Calculated properties

formula; case; theory; remark; result
perovskite BaZrO3; (001) film at -1% biaxial strain, space group I4/mcm; r2SCAN+rVV10; not checked against measurements; "O contribution to the valence band maximum 0.98; fractional contribution of zirconium to the conduction band edge 0.88; fractional contribution of barium to the conduction band edge 0.07; fractional contribution of oxygen to the conduction band edge 0.05"
perovskite (BaTiO3)_8 containing 2 substitutional Sn at Ti positions; one SQS realization, zero-stress geometry, s.g. Cm; r2SCAN+rVV10; not checked against measurements; "O contribution to the valence band maximum 0.99; fractional contribution of titanium to the conduction band edge 0.86; fractional contribution of oxygen to the conduction band edge 0.12"
rutile TiO2 with 3 Ti replaced by Hf in a supercell of 8 formula units; one quasi-random cell, stress-free, space group Imm2; r2SCAN+rVV10; not checked against measurements; "O contribution to the valence band maximum 0.99; fractional contribution of titanium to the conduction band edge 0.88; fractional contribution of hafnium to the conduction band edge 0.07; fractional contribution of oxygen to the conduction band edge 0.05"
perovskite phase of CaTiO3; (001)-oriented film under -3% biaxial strain, space group Pm; r2SCAN+rVV10; not checked against measurements; "O contribution to the valence band maximum 0.94; Ti contribution to the valence band maximum 0.05; fractional contribution of titanium to the conduction band edge 0.94"